DFT results

| compound | system | theory | remark | result |
|---|---|---|---|---|
| one adsorbed Mn atom on the bare (110) surface of NiAl | - | r2SCAN+rVV10 | this method missed its lab check on barriers | minimum activation energy for surface diffusion by hopping 0.425 eV; second-lowest directional hopping barrier for surface diffusion 0.591 eV |
| diamond (C) | substitutional Ru, charge +1, spin 1/2, about D2d symmetry, nucleus: C with 4 C at 1.53 to 1.55 Å, 3.92 Å from the atom with the most spin, mean of 4 alike | HSE | - | ¹³C isotropic hyperfine parameter a_iso 3.99 MHz; dipolar ¹³C hyperfine coupling constant T (A∥ = a_iso + 2T) 1.07 MHz; net unpaired spin inside the atomic Voronoi polyhedron 0.006 electrons; s-orbital spin population in the atom's PAW sphere 0.001 electrons; PAW-sphere p spin population of the atom 0.004 electrons |